{"compound": "HfNb7C2N6", "space_group": "Pmm2", "system": "-3.6% biaxial strain in the (100) plane, other dimensions held", "method": "PET-OMat-S (machine-learned potential)", "strain energy [meV/atom]": 73.09, "mean in-plane stress σ∥ (positive = tensile) [GPa]": -31.94}
{"compound": "InGaAl2N4", "space_group": "P3m1", "system": "+3% strain along [0001], no Poisson relaxation", "method": "DFT (PBE)", "strain energy [meV/atom]": 11.24, "uniaxial tensile stress (negative in compression) [GPa]": 9.846}
{"compound": "HfRuP", "space_group": "P-62m", "system": "-3% biaxial strain in the (11-20) plane", "method": "DFT (PBEsol)", "remark": "doubtful", "strain energy [meV/atom]": 35.12}
{"compound": "InGaPAs", "space_group": "Pmm2", "system": "under biaxial strain of -1.5% in the (001) plane", "method": "DFT-LDA", "strain energy [meV/atom]": 3.620, "mean in-plane stress σ∥ (positive = tensile) [GPa]": -1.668}